Simulation summary

Crystal & System & Method & Remark & Mean length of the bonds involved in the stretch [Å] \\
\hline
alpha-cristobalite SiO₂ (101) surface carrying 4.9 × 10¹⁴ single silanols/cm² & band of the Si-O stretch of O bonded to Hf and Si (mixed with the Hf-O stretch of O bonded to Hf and Si; bend of OH bonded to Si; one mode per cell) at the reacting site after the step Si-O-H* + HfCl4 → Si-O-HfCl3* + HCl (earlier: SiCl4 binds at O-H and loses Cl as HCl, then H2O replaces the grafted group's Cl with OH, releasing HCl (three times)), 1.6 nm² supercell & GGA-PBEsol & the product may have lower forms & 1.641 \\